Within r2SCAN+rVV10, a surface O atom (bonded to Si, and to W of the adsorbate; 0.3 Å below the adsorbate-free surface's top heavy atom) beside the adsorbed product of the step O-WCl4* + BEt3 → O-WEtCl3* + BEt2Cl (earlier: WCl5 binds at O-H and loses Cl as HCl) on (101) surface of α-cristobalite SiO2 with a single-silanol density of 4.9 nm⁻² (surface coverage 0.61 nm⁻²) (remark: the product may have lower forms) is found to have an O–Si bond length of 1.66 Å and an interatomic distance of the O-W bond (substrate to adsorbate) of 1.84 Å.
Within r2SCAN+rVV10, a surface O atom (bonded to Si, and to Si of the adsorbate; level with the adsorbate-free surface's top heavy atom) beside the adsorbed product of the step O-H* + SiH2(NEt2)2 → O-SiH2(NEt2)* + HNEt2 on Si(100)-2×1 surface saturated with H–Si–Si–OH dimers, all oriented the same way within a row (surface coverage 0.85 nm⁻²) (remark: the surface is metastable, as it has a lower form; the product may have lower forms) is found to have an O–Si bond length of 1.66 Å and an interatomic distance of the O-Si bond (substrate to adsorbate) of 1.63 Å.